PET-MAD, in a cluster expansion on structures that the potential relaxed and DFT didn't gives the palladium silver phosphide Pd5AgP (P4/mmm) (pair: Ag Pd) (remark: or higher) a temperature for complete loss of chemical long-range order from an MLIP cluster expansion (CE) of 4000 K.

PET-MAD, in a cluster expansion on structures that the potential relaxed and DFT didn't gives intermetallic KAlSn (P4/nmm) (pair: Al Sn) (remark: or higher) a temperature for complete loss of chemical long-range order from an MLIP cluster expansion (CE) of 4000 K.

PET-MAD, in a cluster expansion on structures that the potential relaxed and DFT didn't predicts that the zirconium niobium tin boride Zr3Nb2Sn3B (P6_3/mcm) (pair: Nb Zr) (remark: or higher) has a temperature for complete loss of chemical long-range order from an MLIP cluster expansion (CE) of 4000 K.